Simulation summary

When strained W–4Re (glide component −1%, normal component +0.5%) is calculated with PBE in a virtual crystal (remark: counted from the easy core), the screw dislocation hard-core energy is 131 meV per b.